Calculated properties

At the DD-PBE0 on HSE06 geometries level, Fe on Ga's site next to Li on Ga's site in beta-Ga2O3 [C2/m] (charge +1, spin 3, on the Ga site with 4 O at a mean 1.84 Å and the Ga site with 6 O at a mean 2.00 Å, about C1 symmetry, nucleus: Ga with 4 O at 1.82 to 1.90 Å, 5.42 Å from the atom with the most spin) (remark: the sign means little, as η is near 1) shows a ⁶⁹Ga nuclear quadrupole coupling eQV_zz/h of 24.7 MHz.
At the r²SCAN on HSE06 geometries level, As on N's site next to interstitial F in wurtzite GaN [P63mc] (charge 0, spin 1/2, about Cs symmetry, nucleus: Ga with 4 N at 1.93 to 1.95 Å, 4.5 Å from the atom with the most spin, mean of 2 alike) (remark: this charge is never the stable one) shows a ⁶⁹Ga nuclear quadrupole coupling eQV_zz/h of 6.34 MHz and a N↑ − N↓ in the atom's Voronoi cell of 0.003 electrons.